Computed values

At the r²SCAN + one-dimensional multiphonon theory with HSE06 coupling level, C on Al's site in α-Al2O3 [R-3c] (net spin 1 μB at charge -2 and 2 μB at charge -3) (remark: one charge is never the lowest (negative U); the spin is unsure; such values missed their lab check badly, and real capture can be far faster) shows a direct MPE electron capture cross section at room temperature (initial charge -2) of 1.4e-18 cm².
According to HSE06 + one-dimensional multiphonon theory, a B–Si defect pair (B_Si–Si_N) in beta-Si3N4 [P63/m] (at the N site with 3 Si neighbors (average distance 1.74 Å), spin moment 1 μB in the -1 charge state and 0 μB in the -2 charge state, with the -1 charge state in a metastable structure) (remark: one charge is never the lowest (negative U); the same atoms are lower as another defect; such values missed their lab check badly, and real capture can be far faster) has a direct MPE electron capture cross section at room temperature (initial charge -1) of 4e-22 cm², a direct MPE electron capture cross section at 150 K (initial charge -1) of 1.9e-23 cm², a direct MPE electron capture cross section at 450 K (initial charge -1) of 2.9e-21 cm², an electron capture coefficient C_n at room temperature by direct multiphonon capture, initial charge state -1 of 5.5e-15 cm³/s and an apparent activation energy for thermally activated electron capture, from σ_n(T) near 300 K, capture at charge -1 of 0.12 eV.
According to HSE06 + one-dimensional multiphonon theory, a C–vacancy defect pair (C_O–Va_O) in α-quartz SiO2 [P3221] (M_tot = 1 μ_B at q = +1, M_tot = 2 μ_B at q = 0) (remark: the spin is unsure; a lower electronic state was found; the carrier changes its orbital on the way; from an extrapolated curve; near or past the s-wave limit, so it only shows fast capture; depends on where the coupling is taken; such values missed their lab check badly, and real capture can be far faster) has a direct MPE electron capture cross section at room temperature (initial charge +1) of 2e-13 cm², a direct MPE electron capture cross section at 150 K (initial charge +1) of 2e-13 cm², a direct MPE electron capture cross section at 450 K (initial charge +1) of 2.2e-13 cm², an electron capture coefficient C_n at room temperature by direct multiphonon capture, initial charge state +1 of 3.3e-06 cm³/s and an apparent activation energy for thermally activated electron capture, from σ_n(T) near 300 K, capture at charge +1 of 0.01 eV.
According to DD-r²SCAN + one-dimensional multiphonon theory with HSE06 coupling, a vacancy–H defect pair (Va_Ga–H_i) in cubic GaAs (M_tot = 2 μ_B at q = 0, M_tot = 1 μ_B at q = -1) (remark: the spin is unsure; from an extrapolated curve; near or past the s-wave limit, so it only shows fast capture; such values missed their lab check badly, and real capture can be far faster) has a σ_p (direct multiphonon, 300 K, q = -1) of 2.6e-13 cm².
At the HISS + one-dimensional multiphonon theory with HSE06 coupling level, an As–F defect pair (As_N–F_N) in hexagonal GaN (total magnetic moment 0 μB for q = +2 and 1 μB for q = +1, metastable configuration at q = +2) (remark: one charge is never the lowest (negative U); one vibration describes it poorly; such values missed their lab check badly, and real capture can be far faster) shows a σ_p (direct multiphonon, 300 K, q = +1) of 1.3e-22 cm².
According to r²SCAN + one-dimensional multiphonon theory with HSE06 coupling, Bi replacing Y (Bi_Y) in bixbyite Y2O3 (at the Y site with 6 O neighbors (average distance 2.28 Å), spin moment 1 μB in the -1 charge state and 0 μB in the -2 charge state, with the -1 charge state in a metastable structure) (remark: one charge is never the lowest (negative U); other routes probably dominate; such values missed their lab check badly, and real capture can be far faster) has a direct MPE electron capture cross section at room temperature (initial charge -1) of 5.9e-18 cm².
According to DD-r²SCAN + one-dimensional multiphonon theory with HSE06 coupling, As replacing O (As_O) in monoclinic ZrO2 (O site in a shell of 3 Zr, mean radius 2.09 Å, charge states 0 and -1 with net moments of 1 μB and 0 μB respectively) (remark: it has rearranged away from the named sites; one charge is never the lowest (negative U); such values missed their lab check badly, and real capture can be far faster) has a direct MPE electron capture cross section at room temperature (initial charge 0) of 1.7e-19 cm².
At the r²SCAN + one-dimensional multiphonon theory with HSE06 coupling level, Al on Zn's site next to a vacancy of Zn in InGaZnO4 [P2/m] (with its cations ordered, net spin 1 μB at charge +2 and 0 μB at charge +1) (remark: one charge is never the lowest (negative U); from an extrapolated curve; other routes probably dominate; such values missed their lab check badly, and real capture can be far faster) shows a direct MPE electron capture cross section at room temperature (initial charge +2) of 5.4e-15 cm².
At the HSE06 + one-dimensional multiphonon theory level, Hg replacing In (Hg_In) in bixbyite In2O3 (In site in a shell of 6 O, mean radius 2.19 Å, charge states +1 and 0 with net moments of 0 μB and 1 μB respectively) (remark: other routes probably dominate; depends on where the coupling is taken; such values missed their lab check badly, and real capture can be far faster) shows a direct MPE electron capture cross section at room temperature (initial charge +1) of 1.6e-21 cm², a direct MPE electron capture cross section at 150 K (initial charge +1) of 1.6e-21 cm², a direct MPE electron capture cross section at 450 K (initial charge +1) of 1.8e-21 cm², an electron capture coefficient C_n at room temperature by direct multiphonon capture, initial charge state +1 of 3.9e-14 cm³/s and an apparent activation energy for thermally activated electron capture, from σ_n(T) near 300 K, capture at charge +1 of 0.01 eV.
At the DD-r²SCAN + one-dimensional multiphonon theory with HSE06 coupling level, Rh replacing Si (Rh_Si) in 3C-SiC [F-43m] (M_tot = 0 μ_B at q = +1, M_tot = 1 μ_B at q = 0) (remark: the carrier changes its orbital on the way; other routes probably dominate; such values missed their lab check badly, and real capture can be far faster) shows a σ_p (direct multiphonon, 300 K, q = 0) of 2.2e-24 cm².
At the DD-r²SCAN + one-dimensional multiphonon theory with HSE06 coupling level, Al replacing Hf (Al_Hf) in ferroelectric orthorhombic HfO2 (M_tot = 1 μ_B at q = 0, M_tot = 0 μ_B at q = -1) (remark: the same atoms are lower as another defect; the carrier changes its orbital on the way; from an extrapolated curve; near or past the s-wave limit, so it only shows fast capture; such values missed their lab check badly, and real capture can be far faster) shows a σ_p (direct multiphonon, 300 K, q = -1) of 3.3e-13 cm².
At the HSE06 + one-dimensional multiphonon theory level, B on Ge's site next to N on Ge's site in diamond-cubic Ge [Fd-3m] (net spin 2 μB at charge -2 and 1 μB at charge -3) (remark: one charge is never the lowest (negative U); the spin is unsure; a lower electronic state was found; it has rearranged away from the named sites; the pair isn't bound at some charges; from an extrapolated curve; other routes probably dominate; depends on where the coupling is taken; such values missed their lab check badly, and real capture can be far faster) shows a σ_p (direct multiphonon, 300 K, q = -3) of 1.3e-18 cm², a σ_p (direct multiphonon, 150 K, q = -3) of 1.5e-20 cm², a σ_p (direct multiphonon, 450 K, q = -3) of 1.2e-17 cm², a direct multiphonon hole capture coefficient at room temperature for the defect in charge state -3 of 2.5e-11 cm³/s and an E_a(σ_p) near 300 K, q = -3 before capture of 0.16 eV.
According to HISS + one-dimensional multiphonon theory with HSE06 coupling, a vacancy–vacancy defect pair (Va_O–Va_O) in ordered Hf0.5Zr0.5O2 [Pc] (two O sites: 2 Hf + 1 Zr at d̄ = 2.11 Å, and 2 Hf + 2 Zr at d̄ = 2.19 Å, M = 1 μB (q = -1), 0 μB (q = -2), metastable at q = -1) (remark: one charge is never the lowest (negative U); such values missed their lab check badly, and real capture can be far faster) has a direct MPE electron capture cross section at room temperature (initial charge -1) of 9.4e-16 cm².
At the DD-r²SCAN + one-dimensional multiphonon theory with HSE06 coupling level, vanadium replacing Ti in anatase TiO2 [I41/amd] (M_tot = 0 μ_B at q = +1, M_tot = 1 μ_B at q = 0) (remark: the carrier changes its orbital on the way; from an extrapolated curve; such values missed their lab check badly, and real capture can be far faster) shows a direct MPE electron capture cross section at room temperature (initial charge +1) of 2.9e-15 cm².
At the r²SCAN + one-dimensional multiphonon theory with HSE06 coupling level, Ca on Al's site next to interstitial H in wurtzite AlN [P63mc] (net spin 1 μB at charge -1 and 0 μB at charge -2) (remark: one charge is never the lowest (negative U); the pair isn't bound at some charges; such values missed their lab check badly, and real capture can be far faster) shows a direct MPE electron capture cross section at room temperature (initial charge -1) of 1.9e-19 cm².
At the HSE06 + one-dimensional multiphonon theory level, Au replacing Zn (Au_Zn) in zinc-blende ZnS [F-43m] (M_tot = 2 μ_B at q = +1, M_tot = 1 μ_B at q = 0) (remark: from an extrapolated curve; such values missed their lab check badly, and real capture can be far faster) shows a σ_p (direct multiphonon, 300 K, q = 0) of 2.7e-14 cm², a σ_p (direct multiphonon, 150 K, q = 0) of 4.4e-14 cm², a σ_p (direct multiphonon, 450 K, q = 0) of 1.9e-14 cm², a direct multiphonon hole capture coefficient at room temperature for the defect in charge state 0 of 3.1e-07 cm³/s and an E_a(σ_p) near 300 K, q = 0 before capture of -0.02 eV.